First-principles data

compound	case	theory	remark	result
hexagonal La2O3	Sb replacing La, charge 0, atom: Sb with 4 O at 2.05 to 2.14 Å, part of the defect	HSE06 ΔSCF on r2SCAN geometries	such values missed their lab check, which had only other elements	core-level Sb 3d binding-energy shift (relative to Sb on La's site at charge +2) -0.62 eV
silanol-terminated SiO2(101) in the α-cristobalite structure, α_OH = 4.9 OH/nm² (single silanols only)	reaction O-Hf(NEtMe)3* + MeOH → O-Hf(NEtMe)2(OMe)* + HNEtMe (co-reactant's ligand exchange; following O-H* + Hf(NEtMe)4 → O-Hf(NEtMe)3* + HNEtMe; the grafted Hf is bonded to one O and one OH of the surface), surface cell area 1.63 nm²	transition-state theory on rev-vdW-DF2//r2SCAN+rVV10	r2SCAN+rVV10 missed its lab check on barriers; a barrierless path may exist; the products lie above the transition state	log10 of the rate constant of crossing the barrier in s⁻¹ (from the adsorbed state, 100 °C) 11.2; log10 of the rate constant of crossing the barrier in s⁻¹ (from the adsorbed state, 200 °C) 11.5; log10 of the rate constant of crossing the barrier in s⁻¹ (from the adsorbed state, 300 °C) 11.8; log10 of the rate constant of crossing the barrier in s⁻¹ (from the adsorbed state, 400 °C) 12.0
metathesis reaction SiHCl3 + SiH(CH3)3 → SiH2Cl2 + SiCl(CH3)3 in the gas phase	-	PW6B95-D3(BJ)//ωB97X-D3(BJ)	not checked against measurements	reaction enthalpy at 298 K -20.0 kJ/mol
clean α-MoO3(010)	ligand transfer O* + Hacac → O-H* + acac*, which hands acac to a top Mo atom (originally bonded to 6 O), surface unit cell of 1.29 nm²	RPBE//r2SCAN+rVV10	not checked against measurements; the slab may be too thin	adsorption energy before reaction (negative if bound) 0.25 eV; reaction energy (from the separated reactants to the product) 1.79 eV; reaction energy (from the separated reactants to the product, at the best site found) 1.63 eV